First-principles data

At the r2SCAN+U level, perovskite PrCrO3 (remark: 4f levels left out; 4f moments left out) shows a dE_g/dP of 6.2 meV/GPa, a calculated slope of Eg versus the natural logarithm of volume of -1.15 eV, a calculated hydrostatic deformation potential of the lowest direct gap (dE/d ln V) of -0.76 eV, a relative change in magnetic moment per unit volumetric strain, (dM/M)/(dV/V) of 0.24 and a bulk modulus of elasticity of 187 GPa.
At the r2SCAN+U level, NbW3(PO4)6 (P1) shows a dE_g/dP of 23.2 meV/GPa, a calculated slope of Eg versus the natural logarithm of volume of -1.52 eV, a calculated hydrostatic deformation potential of the lowest direct gap (dE/d ln V) of -1.42 eV, a relative change in magnetic moment per unit volumetric strain, (dM/M)/(dV/V) of 0.08 and a bulk modulus of elasticity of 65.3 GPa.
At the r2SCAN+U level, CuMgMn4O8 (P1) shows a dE_g/dP of 0.1 meV/GPa, a calculated slope of Eg versus the natural logarithm of volume of -0.01 eV, a calculated hydrostatic deformation potential of the lowest direct gap (dE/d ln V) of 0.75 eV, a relative change in magnetic moment per unit volumetric strain, (dM/M)/(dV/V) of 0.28 and a bulk modulus of elasticity of 156 GPa.
At the r2SCAN+U level, MnGaO3 (Cmcm) shows a dE_g/dP of -4.9 meV/GPa, a calculated slope of Eg versus the natural logarithm of volume of 0.90 eV, a calculated hydrostatic deformation potential of the lowest direct gap (dE/d ln V) of 0.90 eV, a relative change in magnetic moment per unit volumetric strain, (dM/M)/(dV/V) of 0.24 and a bulk modulus of elasticity of 184 GPa.